SnPbO2 (Pma2), 1 + 1 superlattice by GW (G0W0@r2SCAN) => calculated band gap 2.19 eV
Bi2Se2ICl (P3m1), superlattice, 1/1 stacking by optPBE-vdW => CBM effective mass 0.37 m0
FePtNiCu (I-4m2) by MS1 => V/N 12.2 Å³/atom
NbS2H, ultrathin sheet by r2SCAN+rVV10 (remark: doubtful: it includes the strain energy of another functional's geometry) => ΔH_f -0.94 eV atom⁻¹